* SnSSe(S-Sn-Se)/GaSe in AbbA CaB stacking, SnSSe on top and its atoms listed from the bottom, stacking sequence read from the bottom up, capital letters denote anions, lattice-matched by strain: HSE06-D3(BJ) on r2SCAN+rVV10 geometries (remark: not checked against measurements) electrostatic potential step Δφ across the slab (vacuum above minus below) 297.4 mV
* amorphous oxide of In and Zn in the atomic ratio 5:1, In atom (neighbours O at 2.09, 2.15, 2.15, 2.19, 2.20 and 2.22 Å; nearest metal In at 3.07 Å; 2.77 Å from the defect) at interstitial H (charge +1; as a hydroxyl; nearest metals In at 2.6 Å, In at 2.6 Å, In at 2.6 Å, In at 2.8 Å and Zn at 2.8 Å): HSE06 on r2SCAN geometries (remark: such values missed their lab check, which had only other elements; a learned potential made the glass; includes a lasting rearrangement of the glass) ¹¹⁵In NQCC (C_Q) -133 MHz, quadrupolar asymmetry parameter η_Q 0.62
* diffusion of the interstitial Al along the (11-22) twin boundary in WC-type TaN: DFT (PBEsol) (remark: not checked against measurements; some host atoms leave their sites in the lowest form) energy of the defect at the boundary minus that of the same defect in bulk TaN -9.30 eV
* amorphous In-Ga oxide (In:Ga = 1:2), Ga atom (neighbours O at 1.79, 1.83 and 1.88 Å; H at 1.65 Å; nearest metal Ga at 2.96 Å; 1.65 Å from the defect) at an O vacancy holding two H (charge +2; as one H on metal and a hydroxyl; the missing O was bonded to 2 Ga; nearest metals Ga at 1.8 Å, Ga at 2.0 Å, Ga at 2.7 Å, In at 3.3 Å and In at 3.5 Å): HSE06 on r2SCAN geometries (remark: such values missed their lab check; a learned potential made the glass; the sign means little, as η is near 1) ⁷¹Ga quadrupolar coupling constant C_Q 24.4 MHz, quadrupolar asymmetry parameter η_Q 0.98
* amorphous In-Ga-Zn oxide (In:Ga:Zn = 2:3:1), O atom (bonded to 1 In and 2 Ga; 2.69 Å from the defect) at an O vacancy with one H 3.0 Å away (charge -1; as H on metal; the missing O was bonded to 2 Ga and 1 Zn; the metals nearest to the vacant site are Zn at 1.8 Å, In at 2.0 Å, In at 2.5 Å, Ga at 3.3 Å and Ga at 3.5 Å): r2SCAN meta-GGA (remark: not checked against measurements; a learned potential made the glass; metals trap two of the electrons, and in HSE06 such forms are almost never as stable as charge +1; includes a lasting rearrangement of the glass; without the cell's charged background, about 0.2 eV higher per unit of positive charge; with the core hole its sign may differ) O 1s XPS binding energy shift (initial-state approximation) referenced to the mean of all O sites in the defect-free film 0.56 eV, initial-state O 1s core-level shift (CLS) from the same atom's binding energy in the pristine structure 0.36 eV
* IGZO (#160), Ca_Ga, ordered approximant, net defect charge -1 e, 1×10²⁶ defects/m³, e-ph scattering omitted: PBEsol (partly with r2SCAN force constants) + T-matrix and Boltzmann transport (remark: the same calculation in r2SCAN missed its lab check on dopants that give free carriers; the defect's scattering is probably a little low; the real, disordered material conducts heat much less well) phonon thermal conductivity parallel to the c-axis at T = 300 K 15.4 W/m-K
* ferroelectric o-phase (Pca21) Hf0.5Zr0.5O2 (001) layer between two grounded W (110) contacts, 8 cation planes thick, ordered alloy, bcc W strained to fit the film, abrupt single-domain model, polarization counted from cubic fluorite, with 1 O removed for each outermost cation at its top interface, at the top electrode: LDA on r2SCAN+rVV10 geometries (remark: the same calculation in r2SCAN+rVV10 missed its lab check; includes any change in the interface's bonding) switching-induced shift of the electron injection barrier (P away from minus toward the electrode) 0.77 eV
* C–H bond scission in C5H6* to give C5H5* and H* on Rh(100): rev-vdW-DF2 (remark: not checked against measurements) reaction energy with each species adsorbed separately -0.73 eV